DFT results

Crystal  Symmetry  System  Functional  Remark  Result
amorphous In-Ga mixed oxide with a molar In-to-Ga ratio of 2:1  -  O atom (neighbours Ga at 1.84 Å (which has 4 O), In at 2.13 Å (5 O), In at 2.23 Å (5 O); 2.42 Å from the defect) at interstitial H (charge -1; as H on metal; nearest metals In at 1.9 Å, In at 2.0 Å, In at 2.4 Å, Ga at 2.7 Å and Ga at 3.2 Å)  HSE06 on r2SCAN geometries  such values missed their lab check; a learned potential made the glass; usually not the lowest form at this charge  C_Q (e²qQ/h) of ¹⁷O 5.13 MHz; asymmetry ηQ of the quadrupole coupling tensor 0.47
MoCp2 adsorbed on Si-terminated Mo3Si(110)  -  -  rev-vdW-DF2  -  Mo-H bond length of the adsorbed species 1.81 Å; C-H bond length of the adsorbed species 1.18 Å
Sc-doped layered hexagonal GaN (41.7% of cation sites, layers held flat)  -  lattice-matched in plane to wurtzite (0001), biaxially strained by +2%, one SQS supercell (Ga₂₈Sc₂₀N₄₈)  r2SCAN+rVV10  -  ECN(Ga) 3.5; mean Ga bond length 1.940 Å; ECN(Sc) 4.4; mean Sc bond length 2.091 Å; ECN(N) 3.8; mean N bond length 1.997 Å
hafnon (HfSiO₄)  -  vacancy–H defect pair (V_O–Hᵢ), charge -3, C1 symmetry, local vibrational mode: the highest of 2, mainly a stretch of Hf-H  r²SCAN  -  fraction of the mode's kinetic energy localized on the defect's H atom 0.99; inclination to the c axis of the motion of the hydrogen atom in the defect 82 degrees
MoF6 adsorbed on bare anatase TiO2(101)  -  coverage 0.86 per nm², reacted: split into MoF5 (on O and Ti) and F (on Ti), 1 Mo-F bond opened  RPBE-D3//r2SCAN+rVV10  not checked against measurements; other products may be lower  reactive chemisorption energy, gas-phase reference (negative = exothermic) -1.79 eV
hexagonal La₂O₃  P3̄m1, #164  F–Si defect pair (FO–SiLa), lowest formation energy configuration for each q  HSE  its two charges lie on unlike sites or axes; not checked against measurements  ε(2+/0) − Ev 4.60 eV; rate of change with pressure of ET − EV for the (+2/0) level 13 meV/GPa; shift per unit pressure of the (+2/0) trap depth measured from the conduction band edge, EC − ET -8 meV/GPa
amorphous In-Zn mixed oxide with a molar In-to-Zn ratio of 5:1  -  metal atom (of those within 4 Å) whose 1s level changes most at interstitial H (charge +1)  LAK ΔSCF on r2SCAN geometries  not checked against measurements; a learned potential made the glass  site-to-site variation (1σ) in the In 3d core-level shift across the 5 sites where the atom in question is In 0.09 eV
adsorbate-free Mo(110) surface  -  ordered monolayer of the amine C12H27N (R-NH2 → RNH2*, R = dodecyl), 4.09 × 10¹⁴ molecules/cm², 2 per cell  r2SCAN+rVV10 on rev-vdW-DF2 geometries  this kind of calculation missed its lab check; such changes were mostly too negative  work-function modification Δϕ due to the coating -2.56 eV
reaction MoOCl4(g) + 5 SiH3Cl(g) → MoSi2(s) + 2 SiCl2(g) + SiO(g) + 5 H2(g) + 5 HCl(g)  -  -  r2SCAN+rVV10//rev-vdW-DF2  this method missed its lab check, putting depositions too far uphill  electronic reaction energy ΔEr 4.72 eV; free energy change of the reaction at 200 °C, 1 bar of each gas 0.27 eV; free energy change of the reaction at 300 °C, 1 bar of each gas -0.58 eV; free energy change of the reaction at 400 °C, 1 bar of each gas -1.44 eV
second transition state of H₃PO₄-aided water attack on the SiO₂ model cluster SiF₃-OSi(OH)₃ in aqueous solution (Si–O cleavage pathway)  -  3 further explicit waters, etchant at 1 mol/L, associative path; at this point: Si-O forms  ωB97M-V/SMD//B3LYP-D4  -  Si–O(leaving group) Wiberg bond index 0.65; partial charge on the central Si from IAO population analysis 2.03 e; net atomic charge of the leaving O from IAO population analysis -1.03 e; Wiberg bond index of the forming Si–O bond 0.06
tetragonal YC₂  -  cell and coordinates from the r²SCAN meta-GGA  HSE06 + Boltzmann transport with a constant mean free path  the same calculation in r2SCAN missed its lab check  295 K ordinary Hall coeff. (low field, B along a, − for electrons, + for holes) -2.60 ×10⁻¹⁰ m³/C; low-field ordinary Hall coefficient RH at 295 K for B ∥ c -2.06 ×10⁻¹⁰ m³/C; direction-averaged initial slope dρ_H/dB of the ordinary Hall resistivity at 295 K (negative if electron-like) -2.42 ×10⁻¹⁰ m³/C
amorphous In-Ga-Zn oxide (In:Ga:Zn = 5:1:6)  -  Zn atom (bonded to 4 O at 1.92 to 2.00 Å), defect-free, quenched sample 2  LAK on r2SCAN geometries  such values missed their lab check; a learned potential made the glass  nuclear quadrupole coupling constant C_Q of ⁶⁷Zn 10.1 MHz
Cl_O defect in amorphous InGaZnO₄ with a low mass density of 4.75 g cm⁻³  -  O site whose first shell was Zn (1.95, 2.00, 2.05 Å) and In (2.06 Å), electron chemical potential at the CBM, atomic chemical potentials set by ½Cl₂ and ½O₂  HISS  a learned potential made the glass; not checked against measurements; one site in one model; includes a lasting rearrangement of the glass  formation energy at charge +1 1.78 eV; formation energy at charge -1 1.63 eV
two-atom system of uncharged Ne and Na in free space  -  lowest-lying state found, measured from the free-atom dissociation limit  scalar-relativistic ωB97M-V  not checked against measurements  interatomic potential energy U(r) at r = 1.4 Å 5.094 eV; interatomic potential energy U(r) at r = 1.5 Å 3.200 eV; interatomic potential energy U(r) at r = 1.6 Å 2.039 eV; interatomic potential energy U(r) at r = 1.8 Å 0.884 eV; interatomic potential energy U(r) at r = 2 Å 0.438 eV; interatomic potential energy U(r) at r = 2.2 Å 0.254 eV
splitting of the adsorbed aluminum acetylacetonate complex Al(acac)Cl₂ into surface-bound Al(acac)Cl and Cl species on RhAl(110) terminated by a mixed Al–Rh plane  -  acac: acetylacetonate  RPBE//rev-vdW-DF2  the reactant is unbound in this method, so this means little  activation energy (Ea) relative to the adsorbed reactant state 0.41 eV
Si-O bond breaking by HF(aq) plus H₃O⁺(aq) in SiO₂ modeled as a Si(OH)₃-OSi(OH)₃ cluster  -  associative mechanism, 3 additional explicit waters, preformed etchant complex at 1 mol/L  ωB97M-V/SMD//B3LYP-D4  this method missed its lab check; in ωB97M-V/SMD it lies below a neighboring minimum, so is no barrier from that side  free energy of the Si–O bond-breaking transition state TS4 relative to the isolated reactants at 25 °C 31.5 kJ/mol
gaseous Co(NH2)⁻  -  quartet, anion of: amidocobalt  B2GP-PLYP-D3(BJ)//ωB97X-D3(BJ)  the doublet is spin-contaminated, so the true gap may differ much  ΔE_elec (doublet − quartet) 0.11 eV
Σ43 (335)[1-10] symmetric tilt grain boundary in CsCl-type RuAl  -  -  PBEsol + Landauer transport  the same calculation in r2SCAN missed its lab check on pure metals' clean boundaries  RA 0.798 fΩ m²; ⟨R⟩, average electron reflection probability 52.4 %; area-normalized Landauer conductance 0.6562 ×10¹⁵ S/m²
acid–base equilibrium [InCl(H₂O)₅]²⁺ ⇌ H⁺ + [InCl(OH)(H₂O)₄]⁺ in aqueous medium  -  -  LC-ωPBE-D3(BJ)/SMD//B3LYP-D4 with no outer waters and a literature proton hydration energy  the same calculation in ωB97M-V/SMD missed its lab check; the method's mean absolute error on like measurements is 4.1 log units  dissociation constant (pKa, 25 °C) 3.2
β-Ga2O3  C2/m  Tc atom occupying a Ga lattice site, in its lowest form at each charge  HSE  not checked against measurements  ε(+/0) − Ev 3.54 eV; rate of change with pressure of ET − EV for the (+1/0) level 7 meV/GPa; shift per unit pressure of the (+1/0) trap depth measured from the conduction band edge, EC − ET 39 meV/GPa
missing O atom with 2 F atoms added, near the boundary of amorphous HfO₂ on amorphous In₃GaZn₂O₈  -  depth in a-HfO₂ = 0.0 Å, relative to interface 2  HISS  one site in one model; includes a wider rearrangement of the stack; a lower structure may be missing; not checked against measurements  ΔE of the passivation reaction with F₂ molecules as reference, EF = midgap of a-In₃GaZn₂O₈ (ΔE < 0 exothermic) -5.07 eV; passivation energy, 2 HF in and H₂ out, exothermic < 0, Fermi level at amorphous In₃GaZn₂O₈ mid-gap 1.01 eV
gaseous BCl2(OMe)  -  name: dichloro(methoxy)borane  CCSD(T)//ωB97X-D3(BJ)  not checked against measurements; the ion is at best metastable  electron affinity (adiabatic) -0.31 eV; first VDE of the corresponding monoanion 1.57 eV
gaseous SiO(OH)2  -  name: dihydroxooxosilicon  PBE0-D3(BJ)//ωB97X-D3(BJ)  not checked against measurements  vertical IP 10.90 eV; IP_ad 10.27 eV; electron affinity (adiabatic) 0.67 eV; first VDE of the corresponding monoanion 1.90 eV
thermal ALD of RuSi on Ru/Si-terminated CsCl-type RuSi(110) from Ru(acac)2(CO)2, then Si3H8  -  doses: 10 Pa for 2 s then 100 Pa for 10 s, with 5 s purges, acac: acetylacetonate  a mean-field microkinetic model on rev-vdW-DF2 (worse than guessing on published processes)  this model missed its lab check; the model has no sink for the precursor's carbon, so any that stays limits growth; saturation is unsure, as dense layers rebuild the surface; no growth of RuSi, with solid SiO2 favoured; that may be false, as this functional puts deposition too far uphill; not yet steady  net growth per cycle (GPC) of Ru at 400 °C 0.00 atoms/nm²; net growth per cycle (GPC) of Si at 400 °C 0.0057 atoms/nm²
polar orthorhombic (Pca21) Hf0.5Zr0.5O2 with Mo on 12.5% of the cation sites and compensating vacancies on 6.25% of the cation sites  -  stress-free, one quasi-random Zr14Hf12Mo4O64 cell  GGA-PBEsol  -  mean static dielectric constant at fixed strain 29.0; ε11^S (static, a = long axis) 25.0; static dielectric constant along b at fixed strain 29.1; static k value along the polar c axis at fixed strain 33.0
gas-phase dissociative ionization e⁻ + WOCl4(PMe3) → WOCl4 + PMe3⁺ + 2 e⁻  -  -  r2SCAN-D4//ωB97X-D3(BJ)  not checked against measurements  thermodynamic energy threshold E_thr at 0 K 8.54 eV
Ge–H bond scission by OH⁻(aq) in the Ge(GeH₃)₃-H cluster model of germanium  -  explicit solvation by 3 extra waters, 1 molar etchant, direct channel, not via an adduct  ωB97M-V/SMD//B3LYP-D4  this method missed its lab check  electronic energy of the entrance-channel complex relative to the separated-reactant asymptote -24.5 kJ/mol; electronic energy of intermediate IM (target bond cleaved, entering group bonded to the central atom) measured from the separated-reactant limit 59.2 kJ/mol; ΔE(TS2, H transfer) relative to separated reactants 72.7 kJ/mol; electronic energy ΔE of the product complex referenced to the free reactants -9.3 kJ/mol
V_O defect in amorphous In-Zn oxide, In/Zn = 1/2  -  156-atom supercell, sample 6, EF at the CBM, referenced to ½O₂  r²SCAN  a learned potential made the glass; not checked against measurements  E_f + Em (lowest formation energy, long-range migration barrier), q = +2 3.10 eV
O₂(ads) on clean Ir(111)  -  not dissociated, surface concentration 0.98E14 cm-2  RPBE  -  shortest bond from adsorbate O to surface Ir 1.99 Å
one W adatom on free-standing monolayer 1T-PtSe₂ with one Pt vacancy  -  adsorption geometry, approach from the underside  r2SCAN+rVV10  this method missed its lab check; the atom pulls one of the sheet's from its place  atom height above the monolayer mid-plane 0.10 Å
a-InGaZnO (In:Ga:Zn = 10:1:1)  -  O atom (of a hydroxyl; neighbours In at 2.24 Å (which has 6 O), In at 2.40 Å (6 O), In at 2.44 Å (6 O); H at 0.967 Å; 0.97 Å from the defect) at an O vacancy holding two H (charge +2; as one H on metal and a hydroxyl; the missing O was bonded to 4 In; nearest metals In at 2.1 Å, In at 2.2 Å, In at 2.3 Å, In at 2.3 Å and In at 3.4 Å)  HSE06 on r2SCAN geometries  such values missed their lab check; a learned potential made the glass  C_Q (e²qQ/h) of ¹⁷O -6.40 MHz; asymmetry ηQ of the quadrupole coupling tensor 0.83
a-InGaZnO (In:Ga:Zn = 1:2:1)  -  O atom (bonded to 1 Ga and 3 Zn; 2.79 Å from the defect) at interstitial H (charge -1; as H on metal; nearest metals Zn at 1.7 Å, Ga at 1.9 Å, Zn at 2.6 Å, Ga at 2.9 Å and In at 3.0 Å)  r²SCAN  such values missed their lab check; a learned potential made the glass; usually not the lowest form at this charge; includes a lasting rearrangement of the glass  C_Q (e²qQ/h) of ¹⁷O 1.91 MHz; asymmetry ηQ of the quadrupole coupling tensor 0.84